DFT results

PBEsol on HSE06 geometries run on 4H-carborundum, Si-vacancy pair (Si(C)–Va(C)), 4H polytype, charge +1, spin 1/2, on the quasi-cubic site of C and the quasi-cubic site of C, about C1 symmetry, nucleus: Si with 3 C at 1.87 to 1.92 Å and 1 Si at 2.56 Å, 3.3 Å from the atom with the most spin (remark: the isotropic part lacks core polarization) finished: isotropic HFCC of ²⁹Si = -42.3 MHz, anisotropic HF interaction constant b for ²⁹Si (defined by A∥ = a + 2b) = -6.24 MHz
DD-PBE0 on HSE06 geometries run on diamond cubic elemental silicon, Zn-O pair (Zn(Si)–O(i)), charge -1, spin 1/2, about Cs symmetry, nucleus: Si with 1 O at 1.63 Å, 2 Si at 2.32 Å and 1 Zn at 2.48 Å, with the most spin (remark: the isotropic part lacks core polarization) finished: isotropic HFCC of ²⁹Si = -219 MHz, anisotropic HF interaction constant b for ²⁹Si (defined by A∥ = a + 2b) = -31.9 MHz
r2SCAN on HSE06 geometries run on α-quartz SiO2 (space group P3221), Zr on Si's site next to interstitial H, charge 0, spin 1/2, about C1 symmetry, nucleus: Si with 4 O at 1.61 to 1.62 Å, 4.93 Å from the atom with the most spin (remark: this charge is never the stable one; the isotropic part lacks core polarization) finished: isotropic HFCC of ²⁹Si = -21.7 MHz, anisotropic HF interaction constant b for ²⁹Si (defined by A∥ = a + 2b) = -0.98 MHz
r2SCAN on HSE06 geometries run on β-Si3N4 (space group P63/m), Mg on Si's site, charge -1, spin 1/2, about Cs symmetry, nucleus: Si with 4 N at 1.73 to 1.74 Å, 3.34 Å from the atom with the most spin, mean of 4 alike (remark: the isotropic part lacks core polarization) finished: isotropic HFCC of ²⁹Si = 3.98 MHz, anisotropic HF interaction constant b for ²⁹Si (defined by A∥ = a + 2b) = -0.54 MHz
DD-PBE0 on HSE06 geometries run on zinc-blende SiGe, Si self-interstitial, an ordered alloy, charge -1, spin 1/2, about C1 symmetry, nucleus: Si with 4 Ge at 2.40 to 2.41 Å, 2.96 Å from the atom with the most spin, mean of 2 alike (remark: the state is in doubt; probably depends on the cell's size; the isotropic part lacks core polarization) finished: isotropic HFCC of ²⁹Si = -89.3 MHz, anisotropic HF interaction constant b for ²⁹Si (defined by A∥ = a + 2b) = -2.00 MHz